Calculated properties

With DFT (r2SCAN), we obtain for ReO2 (space group Pbcn) a B0 of 293 GPa. With hybrid DFT (HSE06), we obtain for CuAsTeSe (space group C2/m, No. 12) a computed band gap of 0.48 eV. Calculations on CaSn3S4 (calcium tin sulfide) (space group R3, No. 146) with r²SCANh, of the electrons alone, at long wavelengths yield a birefringence of 0.107 and a n of 3.087. Calculations on the (10-1) surface of TiSn9O20 (space group C2/m) with DFT (r2SCAN) yield an E_surf of 1.20 J/m². With r²SCAN+rVV10, we obtain for HgGa2Si6S2 (space group P-3m1, No. 164) a B0 of 44 GPa. Calculations on Zn4P6N12S (space group I-43m, No. 217) with fully quasi-harmonic phonons in HSE06 (with r²SCAN's k-mesh correction) yield an average linear thermal expansion coefficient at room temperature (HSE06, full QHA) of 3.2 ×10⁻⁶ K⁻¹. Calculations on Cu12Si5O16 (space group I23, No. 197) with r²SCAN with independent particles and HSE06's gap, at 589 nm yield a birefringence Δn at 589 nm for a photon energy below the direct gap of 0.000 and a sub-direct-gap refractive index n(589 nm) of 1.77. Calculations on Mg2HgTe3 (magnesium mercury telluride) (space group P3m1, No. 156) (carriers: both) with HSE06 with spin-orbit coupling where it matters, averaged at 300 K yield an average effective mass of holes with the HSE06 hybrid functional of 0.30 m_e. With r²SCAN+rVV10, we obtain for alpha-Bi2Ti4O11 a magnetization M of 0.00 Bohr magnetons per atom. With DFT (r2SCAN), we obtain for Sc2CoRh (space group P4/mmm) a magnetization M of 0.00 Bohr magnetons per atom. Calculations on CdGaAsS (space group I212121, No. 24) with a photodiode's simulation (drift-diffusion, with HSE06's gap and AMSET on r²SCAN's bands) yield a PD bandwidth of 53.32 GHz, a bandwidth × quantum efficiency of 50.85 GHz, a J_sat of 8237.7 A/cm² and a QE (λ = 530 nm) of 95 %. With r²SCAN+rVV10, we obtain for NaAlGe5 (sodium aluminum germanide) (space group P1, No. 1) a computed band gap of 0.52 eV.